DFT results

orthorhombic NiVSi (Pnma), (010) surface plane, t_film = 5.3 Å / BEEF-vdW (remark: doubtful: it includes the strain energy of another functional's geometry) / surface energy per unit area 2.6 J m⁻²